Calculated properties

PdRh2Te2 [Ibam]; r2SCAN meta-GGA; width of hyperbolic range: 0.00 eV; mean interband ε2 from 800 to 2500 nm: 42
Al₃Ca₂Rh [R3̄m, rhombohedral]; r2SCAN meta-GGA; field gradient Vzz (Ca): 0.52 ×10²¹ V/m²; field gradient's asymmetry (Ca): 0.00; quadrupole coupling size (Ca): 0.514 MHz; highest NQR line (Ca): 0.110 MHz; field gradient Vzz (Rh): -0.40 ×10²¹ V/m²; field gradient's asymmetry (Rh): 0.00
Cs2UNpS4 [P2/m]; r2SCAN+rVV10; electrons per atom (filled shells, Cs 5p): 5.9; band centre from the Fermi level (filled shells, Cs 5p): -10.37 eV; electrons per atom (filled shells, U 6d): 2.1; electrons per atom (filled shells, U 5f): 3.1; band centre from the Fermi level (filled shells, U 5f): -0.81 eV; electrons per atom (filled shells, Np 6d): 2.0
AtLaO₂Sr [P2₁/m, monoclinic]; r2SCAN+rVV10; nearest neighbours (La–O): 2.21 Å; nearest neighbours (Sr–O): 2.42 Å; nearest neighbours (Sr–At): 3.55 Å